monoclinic SnGeSi(100) slab [#12], 12.4 Å slab, dangling bonds saturated with H by GGA-PBE -> calculated band gap 0.41 eV
tetragonal SnHfO₄ [#113] by GGA-PBE -> calculated band gap 2.39 eV
ScSb, (001) film, about 12 Å thick, with Lu for the outermost Sc by GGA-PBE -> calculated band gap 0.00 eV
orthorhombic MoWGeSi₃(010) slab [#38], t_film = 9.1 Å by LDA -> calculated band gap 0.00 eV